Calculated properties

We ran PET-OMat-S (machine-learned potential) on Si5GeP8 (space group Pm) (remark: without LO-TO splitting) and found that its ω_max(Γ) is 532 1/cm.
When BaSrHfSnO₆ (space group Pmmm) (+1.6% strain along [010], no Poisson relaxation) is calculated with PET-OMAD-S (machine-learned potential), the strain-induced change in total energy is 3.039 meV/atom and the applied uniaxial stress (σ > 0 for tension) is 4.325 GPa.
When CdSnO₂ (space group P4mm) (at a pressure of 2 GPa) is calculated with r2SCAN+D3(BJ), the atomic volume is 15.9 A^3/atom.
When GeBi2SeTe3 (space group R3m) is calculated with rev-vdW-DF2, the crystallographic density Dx is 7.484 g/cm^3, the average nearest-neighbor distance is 2.979 angstrom, the a is 4.286 angstrom, the c lattice constant is 39.85 angstrom and the Bi-site bond length averaged over the 6 nearest neighbours is 3.209 angstrom.